Simulation summary

| Crystal | Symmetry | System | Functional | Theoretical VBM–CBM gap [eV] |
|---|---|---|---|---|
| CaP$_4$ | P2$_1$/c, monoclinic | - | DFT (r2SCAN) | 0.6 |
| ScInPbCl$_6$ | P312, trigonal | - | hybrid DFT (HSE06) | 3.9 |
| FrMnBi | P4/nmm, tetragonal | - | hybrid DFT (HSE06) | 0.9 |
| TaNb$_3$Mo$_3$Al | R3, rhombohedral | +1.5% biaxial strain in the (11-20) plane | DFT (r2SCAN) | 0.0 |
| TaW$_4$MoN$_6$ | P$\bar{6}$m2, hexagonal | +3% biaxial strain in the (11-20) plane | PBEsol+DMFT | 0.0 |
| Be2CuScTe4 | Ama2 | - | DSH | 2.0 |
| Mg$_2$NiGaO$_6$ | R3, rhombohedral | -0.5% biaxial strain in the (0001) plane | vdW-DF2 | 0.0 |
| C$_5$FeO$_5$ | C2/c, monoclinic | at 4 GPa | HSE06+D3 | 4.7 |